Calculated properties

With golden-rule ionisation rates on PBE orbitals with energies matched to HSE06, we obtain for 5e15 cm⁻³ doped AlAs of thickness 1.04 µm an electron impact ionization threshold of 3.80 eV.
Calculations on 1.4 µm of InP, doped to 2e16 cm⁻³ with golden-rule ionisation rates on PBE orbitals with energies matched to HSE06 yield an electron impact ionization threshold of 3.56 eV.
Calculations on 1e15 cm⁻³ doped Al3InP4 of thickness 0.7 µm with golden-rule ionisation rates on PBE orbitals with energies matched to HSE06 yield an electron impact ionization threshold of 3.80 eV.